Simulation summary

1. amorphous In-Zn mixed oxide with a molar In-to-Zn ratio of 2:1, O atom (neighbours Zn at 1.97 Å (which has 4 O), In at 2.20 Å (5 O), In at 2.27 Å (7 O), In at 2.37 Å (6 O); 2.76 Å from the defect) at an O vacancy (charge +2; the missing O was bonded to 3 In; nearest metals In at 2.1 Å, In at 2.6 Å, In at 3.4 Å, In at 3.5 Å and In at 3.5 Å): r2SCAN with a full core hole (remark: such values missed their lab check; a learned potential made the glass) O K-edge absorption onset shift relative to the same atom without the defect -0.33 eV, centre-of-gravity shift of the O K-edge absorption spectrum with respect to the same atom in the defect-free cell -0.07 eV
2. amorphous Ga-Zn mixed oxide with a molar Ga-to-Zn ratio of 1:1, O atom (neighbours Ga at 1.88 Å (which has 4 O), Ga at 1.91 Å (4 O), Zn at 1.91 Å (3 O); 2.35 Å from the defect) at an O vacancy (charge +2; the missing O was bonded to 1 Ga and 3 Zn; nearest metals Ga at 2.1 Å, Zn at 2.2 Å, Zn at 2.3 Å, Zn at 2.4 Å and Zn at 3.7 Å): LAK with a full core hole on r2SCAN geometries (remark: such values missed their lab check; a learned potential made the glass) O K-edge absorption onset shift relative to the same atom without the defect 0.14 eV, centre-of-gravity shift of the O K-edge absorption spectrum with respect to the same atom in the defect-free cell 0.09 eV
3. a-InGaZnO (In:Ga:Zn = 2:3:1), O atom (of those within 4 Å) whose 1s level changes most at an O vacancy (charge +2): r2SCAN with half a core hole (remark: such values missed their lab check; a learned potential made the glass; some sites include a lasting rearrangement of the glass) shift in the O K-edge onset energy relative to the same atom in the defect-free structure, highest value among 36 sites 0.94 eV, site-to-site variation in the shift of the oxygen K-edge onset (1σ, 36 sites) 0.51 eV, mean change in the oxygen K-edge X-ray absorption onset energy of the same atom on introducing the defect (8 sites coordinated to 2 In and 1 Ga) -0.28 eV, mean change in the O K-edge absorption threshold of each atom on introducing the defect, over the 5 O atoms bonded to 2 In, 1 Ga and 1 Zn 0.08 eV, mean change in the oxygen K-edge X-ray absorption onset energy of the same atom on introducing the defect (7 sites coordinated to 1 In and 2 Ga) 0.15 eV, mean change in the O K-edge absorption threshold of each atom on introducing the defect, over the 4 O atoms bonded to 1 In, 2 Ga and 1 Zn 0.13 eV
4. a-InGaZnO (In:Ga:Zn = 4:1:1), O atom (of a hydroxyl; neighbours In at 2.09 Å (which has 6 O), In at 2.19 Å (5 O); H at 0.976 Å; 0.98 Å from the defect) at interstitial H (charge +1; as a hydroxyl; nearest metals Zn at 2.5 Å, In at 2.6 Å, In at 2.6 Å, In at 3.3 Å and Zn at 3.4 Å): r2SCAN with half a core hole (remark: such values missed their lab check; a learned potential made the glass) O K-edge absorption onset shift relative to the same atom without the defect 2.10 eV, centre-of-gravity shift of the O K-edge absorption spectrum with respect to the same atom in the defect-free cell 1.43 eV